First-principles data

When Au2CaSr2 (P4/mbm) is calculated with MACE-MPA-0 (machine-learned potential), the formation enthalpy is -0.68 eV atom⁻¹. When the (11-20) face of Ag2AuSr (R3m) (9.3 Å thick layer) is calculated with HSE12s (remark: doubtful: it includes the strain energy of another functional's geometry), the surface energy per unit area is 0.67 J m-2. We ran PBEsol on the (010) face of Cd2MgTe3 (Cc) (13.7 Å thick layer) and found that its ionisation energy is 5.43 eV. We ran r²SCAN on the (10-10) face of GaCu4Pt (P-3m1) (3.6 Å thick layer) and found that its E_vac − E_F is 4.49 eV. We ran r²SCAN on a neutral antimony vacancy defect in YLaAsSb (R3m) (28 atoms per supercell) and found that its mean outward displacement of first-shell atoms from the defect site is 0.063 Å and its maximum atomic displacement in the host lattice is 0.083 Å. We ran PBEsol on substitutional palladium on the chromium site in MAX-phase AlCr2C (1 out of 16) and found that its electronic DOS in a window of about ±0.4 eV centered on the Fermi energy is 0.767 states/eV per atom, its spin polarisation near the Fermi level is 2.97 %, its total spin moment m_s of the cell is 1.834 μ_B and its largest atomic spin magnetic moment is 0.611 μ_B. We ran HSE06 on HgAg2SiOTe2Se (Cm) and found that its D_calc is 6.013 g cm⁻³, its ⟨d_NN⟩ is 2.245 Å, its unit-cell edge length a is 9.289 Å, its cell length b is 8.499 Å, its unit-cell parameter c is 7.048 Å and its angle between the a and c axes of the conventional cell is 127.9 deg. When Sc2Sr2O5 (C2/m) is calculated with PBEsol, the mean atomic volume is 14.5 Å³/atom. When a neutral zinc vacancy defect in ZnCd2MgSe4 (Pm) (32-atom supercell, referenced to the pure elements) is calculated with r²SCAN, the defect formation energy is 4.01 eV. When the (010) surface of CdGa4Bi4S (R3m) (4.4 Å film) is calculated with PBEsol, the surface energy per unit area is 0.31 J m-2. When Sn3Si3C4Ge2 (Cm) is calculated with PBEsol, the electronic DOS in a window of about ±0.4 eV centered on the Fermi energy is 0.184 states/eV per atom. When ScY5Sb6 (C2/m) is calculated with r²SCAN, the electronic DOS in a window of about ±0.4 eV centered on the Fermi energy is 0.120 states/eV per atom.